r2SCAN+rVV10 predicts that the etch step (*Ge)Ge(OH)3 + H2O(g) → *GeH + Ge(OH)4(g) (H2O breaking the last Ge-Ge back bond; once the site has reacted with 2 H2O) on Ge(111) surface with each topmost Ge atom bonded to one H atom (1.25 nm² slab model) (remark: its k-points omit Γ, so the gap may be too wide) has a theoretical gap of the thin slab with its surface states (before the step) of 1.50 eV and a theoretical gap of the thin slab with its surface states (at the transition state) of 1.20 eV.
r2SCAN+rVV10 predicts that a neutral S atom on N's site in clean AlN(11-20) (1.07 nm² cell) (remark: its k-points omit Γ, so the gap may be too wide; the reference has a trapped carrier, so it depends on that one's depth) has a theoretical gap of the thin slab with its surface states (with S in the top atomic layer) of 1.07 eV and a theoretical gap of the thin slab with its surface states (with S in the second atomic layer) of 1.60 eV.
HSE06-D3(BJ)//r2SCAN+rVV10 gives the reaction O-GaEt(OH)* + H2O → O-Ga(OH)2* + C2H6 (co-reactant's ligand exchange; following O-H* + GaEt3 → O-GaEt2* + C2H6 and then O-GaEt2* + H2O → O-GaEt(OH)* + C2H6; the grafted Ga is bonded to one O and one OH of the surface) on α-cristobalite SiO2(101) surface with 4.9 single silanol groups/nm² (lateral cell size 1.63 nm²) a theoretical gap of the thin slab with its surface states (before the step) of 6.35 eV, a highest occupied level of the slab (before the step, relative to vacuum) of -7.50 eV, a lowest unoccupied level of the slab (before the step, relative to vacuum) of -1.15 eV, a theoretical gap of the thin slab with its surface states (after the step, with any gaseous product gone) of 6.38 eV, a highest occupied level of the slab (after the step, with any gaseous product gone, relative to vacuum) of -8.21 eV and a lowest unoccupied level of the slab (after the step, with any gaseous product gone, relative to vacuum) of -1.83 eV.
HSE06-D3(BJ)//r2SCAN+rVV10 gives the reaction Si-H* + Zr(NEtMe)4 → Si-NEtMe* + ZrH(NEtMe)3 (ligand's swap with surface hydrogen) on 2×1-reconstructed Si(100) surface with each dimer atom capped by a single hydrogen atom (lateral cell size 1.18 nm²) (remark: its k-points omit Γ, so the gap may be too wide) a theoretical gap of the thin slab with its surface states (before the step) of 2.12 eV, a highest occupied level of the slab (before the step, relative to vacuum) of -5.51 eV, a lowest unoccupied level of the slab (before the step, relative to vacuum) of -3.39 eV, a theoretical gap of the thin slab with its surface states (after the step, with any gaseous product gone) of 2.01 eV, a highest occupied level of the slab (after the step, with any gaseous product gone, relative to vacuum) of -5.11 eV and a lowest unoccupied level of the slab (after the step, with any gaseous product gone, relative to vacuum) of -3.09 eV.
HSE06-D3(BJ)//r2SCAN+rVV10 predicts that the etch step *YF2 + HCl(g) → *YF2-Cl + H (on 1 O) (HCl splitting its H-Cl bond) on fluorinated (111) surface of bixbyite Y2O3 (9.3 F per nm²) (one Y whose initial neighbour distances are O 2.20, O 2.22, O 2.28, O 2.33, F 2.29, F 2.38 Å, in a 1.94 nm² cell) (remark: one edge is a state of the slab's back; the surface has many forms, and lower ones may exist) has a theoretical gap of the thin slab with its surface states (before the step) of 4.44 eV, a highest occupied level of the slab (before the step, relative to vacuum) of -6.30 eV, a lowest unoccupied level of the slab (before the step, relative to vacuum) of -1.87 eV and a theoretical gap of the thin slab with its surface states (with the products adsorbed) of 4.42 eV.
HSE06-D3(BJ)//r2SCAN+rVV10 predicts that the reaction O-H* + O-Zr(NEtMe)3* → (O)2Zr(NEtMe)2* + HNEtMe (later ligand exchange; following O-H* + Zr(NEtMe)4 → O-Zr(NEtMe)3* + HNEtMe; the grafted Zr is bonded to one O and two OH of the surface) on hydroxylated α-Al2O3(0001) slab carrying 15.3 bridging OH groups per square nanometre (lateral cell size 1.37 nm²) has a theoretical gap of the thin slab with its surface states (before the step) of 4.26 eV, a highest occupied level of the slab (before the step, relative to vacuum) of -5.14 eV, a lowest unoccupied level of the slab (before the step, relative to vacuum) of -0.87 eV, a theoretical gap of the thin slab with its surface states (at the transition state) of 4.46 eV, a theoretical gap of the thin slab with its surface states (after the step, with any gaseous product gone) of 4.20 eV and a highest occupied level of the slab (after the step, with any gaseous product gone, relative to vacuum) of -5.17 eV.
HSE06-D3(BJ)//r2SCAN+rVV10 predicts that the reaction O-H* + O-TiCl3* → (O)2TiCl2* + HCl (later ligand exchange; following O-H* + TiCl4 → O-TiCl3* + HCl; the grafted Ti is bonded to one O and one OH of the surface) on amorphous InGaZnO4 with 6.9 OH per nm² (1.16 nm² cell) (remark: one patch of a glass that a learned potential made) has a theoretical gap of the thin slab with its surface states (before the step) of 2.94 eV, a highest occupied level of the slab (before the step, relative to vacuum) of -7.34 eV, a lowest unoccupied level of the slab (before the step, relative to vacuum) of -4.40 eV, a theoretical gap of the thin slab with its surface states (at the transition state) of 3.00 eV, a theoretical gap of the thin slab with its surface states (after the step, with any gaseous product gone) of 2.98 eV and a highest occupied level of the slab (after the step, with any gaseous product gone, relative to vacuum) of -7.33 eV.
r2SCAN+rVV10 gives the etch step *NH + HBr(g) → Br (held as an anion, near the surface but with no covalent bond to it) + *NH-H (HBr splitting its H-Br bond) on NH2/H-terminated GaN(10-10) (one NH2 per surface Ga, one H per surface N) (0.99 nm² slab model) (remark: the saddle covers only a later part of the step; the saddle may be that of another motion) a theoretical gap of the thin slab with its surface states (at the transition state) of 2.40 eV.